Calculated properties

Q: What does DFT (LDA) give for Ba2Cu2BiSb (P-4m2)?
A: The lowest optical phonon at the zone centre (negative if imaginary) is -26.88 cm⁻¹.